DFT results

With SevenNet-0+D3(BJ) (machine-learned potential), we obtain for an OsMgO4(010) slab (Cmmm, No. 65) (d_slab = 16.2 Å) a surface energy γ of 0.7 J/m².

Calculations on a PtLi2H6(111) slab (Fm-3m, No. 225) (d_slab = 15.3 Å) with PBEsol yield a surface energy γ of 0.2 J/m².

With WC, we obtain for the neutral point defect Zr_Bi in BiZr2O2 (I4/mmm, No. 139) (25-atom simulation cell, with respect to the elemental phases) (remark: doubtful: it includes the strain energy of another functional's geometry) a formation energy of 2.8 eV.

With r²SCAN+rVV10, we obtain for the point defect Sc_Al (6-fold site) in θ-Al2O3 (C2/m, No. 12) (site fraction 1/24) a substitutional energy of -0.9 eV.

Calculations on the (100) surface of BaAu2GaSi (P4/nmm) (4.5 Å film) with r2SCAN yield a surface energy γ of 0.7 J/m².

With r²SCAN+rVV10, we obtain for In substituting for Ca (site 2 of 3) in SrCa3Hf4O12 (Pm) (1 in 6) a substitutional energy of 5.3 eV.

Calculations on Y2NiZnO6 (R-3) with HSE06 yield a unit-cell parameter a of 5.429 Å, a length of lattice vector c of 12.59 Å, a density ρ of 6.170 g cm⁻³, a mean NN distance of 1.946 Å and a closest atom–atom distance of 1.851 Å.

With SOGGA, we obtain for AlNiHf4 (P4/mcc, No. 124) (remark: doubtful: it includes the strain energy of another functional's geometry) an E_form of -0.3 eV atom⁻¹.

With HSE06, we obtain for a Ba2NaO6I(110) slab (Fm-3m, No. 225) (d_slab = 8.8 Å) a VBM depth below vacuum of 6.7 eV.

With BLYP, we obtain for Hf2Ge3SiN8 (Cm, No. 8) a calculated largest gap near EF of 1.292 eV and a calculated occupied-unoccupied gap of 1.292 eV.

Calculations on the point defect Fe_Nb in pyrochlore Nb2Ca2O7 (site fraction 1/8) with HSE06 yield a calculated occupied-unoccupied gap of 0.649 eV, a cell spin magnetic moment of 3 Bohr magnetons and a max. atomic spin moment ms of 2.759 Bohr magnetons.

With r2SCAN, we obtain for Au3Mn (P63/mmc, No. 194) (remark: not the ground state) a net magnetization of 1.1 μB per atom.